Formula	Symmetry	Case	Method	Result
CdZn3S3Se	#8	+1.6% isotropic strain within the (001) plane	PBE	longest Se–neighbour distance in the first coordination sphere 2.522 Å; strain component in the direction normal to (001) -1.581 %
Na2H4NiSe2O10	P-1	+1% biaxial strain in the (100) plane	PBE	longest Se–neighbour distance in the first coordination sphere 1.702 Å; strain component in the direction normal to (100) -0.734 %
Sb4Se3SI4	#6	uniaxial strain ε = +1% along [100]	PBE+D3(BJ)	longest Se–neighbour distance in the first coordination sphere 2.802 Å; average transverse strain -0.215 %
MoSeTe	#6	uniaxial strain ε = +1.5% along [001]	rev-vdW-DF2	longest Se–neighbour distance in the first coordination sphere 2.562 Å; average transverse strain -0.088 %
BiSb3Se4Te2	Pm	+3% biaxial strain in the (001) plane	PBE+D3(BJ)	longest Se–neighbour distance in the first coordination sphere 2.976 Å; strain component in the direction normal to (001) -3.367 %
In2GaTe2Se	#71	under 3 GPa	r2SCAN	longest Se–neighbour distance in the first coordination sphere 2.992 Å; volume strain εV -5.138 %
Se	C2/m	at 6 GPa	r2SCAN	longest Se–neighbour distance in the first coordination sphere 2.989 Å; volume strain εV -8.462 %
monoclinic Cr3Se4	#12	uniaxial strain ε = +1.6% along [010]	PBE	longest Se–neighbour distance in the first coordination sphere 2.667 Å; average transverse strain -0.452 %
Te2Se7	#1	-	PBEsol	longest Se–neighbour distance in the first coordination sphere 2.653 Å
MgMnSe2	#8	+1.5% isotropic strain within the (001) plane	PBE	longest Se–neighbour distance in the first coordination sphere 2.620 Å; strain component in the direction normal to (001) -1.817 %
WMo3S6Se2	#6	uniaxial strain ε = +1% along [010]	r2SCAN+D3(BJ)	longest Se–neighbour distance in the first coordination sphere 2.531 Å; average transverse strain -0.194 %
SnGeSeTe	#38	-	PBEsol	longest Se–neighbour distance in the first coordination sphere 3.167 Å
PbCd4Se5	#44	-	PBE	longest Se–neighbour distance in the first coordination sphere 3.005 Å
In6Se7	P21/m	-2.25% biaxial strain in the (100) plane	PBEsol	longest Se–neighbour distance in the first coordination sphere 3.051 Å; strain component in the direction normal to (100) 2.029 %
Tl2Ga2SeTe3	Fmm2	-1% biaxial strain in the (100) plane	PBEsol	longest Se–neighbour distance in the first coordination sphere 2.458 Å; strain component in the direction normal to (100) 0.489 %
BaZrPb2Se7	#74	under 1.5 GPa	PBEsol	longest Se–neighbour distance in the first coordination sphere 3.156 Å; volume strain εV -3.504 %